DFT results

Q: What does r2SCAN+rVV10 give for the reaction Si-O + HBr → Si-Br + H-O of one molecule with one Si-O bond in a-SiO2 (1 OH per 6 Si, Si36O75H6 supercell) (at one 1.61 Å bond picked as typical, with the attacked Si bonded to 4 O, and the leaving O to 2 Si at an angle of 170° to the bond) (remark: not checked against measurements; the glass is a bond-switching model)?
A: The energy of the unreacted molecule adjacent to the bond vs. the isolated molecule and guest-free glass is -0.22 eV.

Task: estimate the r2SCAN on HSE06 geometries result for Lu on Hf's site next to Ti on Hf's site in monoclinic HfO2 (space group P21/c) (charge +1, spin 1, about C1 symmetry, nucleus: Ti with 7 O at 1.82 to 2.22 Å, part of the defect, 2.08 Å from the atom with the most spin) (remark: transition-metal guests' couplings missed their lab check; the orbital term is left out, and may be large; in a test radical the isotropic part was over 25% off the all-electron value).
Answer: axial component of the ⁴⁷Ti hyperfine tensor, (A∥ − a_iso)/2 -0.12 MHz